{"compound": "4H-SiC", "space_group": "P63mc", "system": "Ru on C's site, 4H polytype, quasi-cubic (k) C site, neutral, 1e20 defects/cm³, averaged over directions", "method": "r2SCAN + T-matrix and Boltzmann transport", "remark": "this method missed its lab check", "lattice thermal conductivity κL at room temperature for a boundary mean free path of 20 nm [W m⁻¹ K⁻¹]": 24.4, "lattice thermal conductivity κL at room temperature for a boundary mean free path of 100 nm [W m⁻¹ K⁻¹]": 52.4, "lattice thermal conductivity κL at room temperature for a boundary mean free path of 1000 nm [W m⁻¹ K⁻¹]": 89.1}
{"compound": "indium gallium zinc oxide", "space_group": "#160", "system": "boron incorporated on the gallium sublattice (B(Ga)), ordered model, q = +2, B relaxed off-site, without phonon–carrier scattering, n_def = 1×10²⁰ cm⁻³", "method": "r2SCAN + T-matrix and Boltzmann transport", "remark": "this method missed its lab check on dopants that give free carriers; the defect's scattering is probably a little low; the real, disordered material conducts heat much less well", "lattice thermal conductivity perpendicular to the c axis at room temperature [W m⁻¹ K⁻¹]": 17.2, "κL ∥ c at room temperature [W m⁻¹ K⁻¹]": 14.8}